compound  space group  system  theory  remark  total energy per atom referenced to zero strain [meV atom⁻¹]  axial stress under uniaxial loading (tensile positive) [GPa]
orthorhombic Ge$_{2}$N$_{2}$O  Cmc2$_{1}$  under uniaxial strain of +3% in the [010] direction, other dimensions fixed  DFT-r2SCAN  -  6.370  5.026
hexagonal SrMgAl$_{4}$  P6/mmm  under uniaxial strain of +2% in the [11$\bar{2}$0] direction, other dimensions fixed  rVV10  doubtful: the k-mesh, or the interpolation on it, may be too coarse  1.986  1.615
tetragonal ordered In$_{0.25}$Al$_{0.75}$P$_{0.5}$As$_{0.5}$  P$\bar{4}$m2  -1% uniaxial deformation along [110]  DFT-PBEsol  -  0.503  -0.690
tetragonal ordered Si$_{0.1}$Ge$_{0.9}$  I$\bar{4}$m2  -0.8% uniaxial deformation along [110]  PET-OMAD-S (machine-learned potential)  -  0.333  -0.605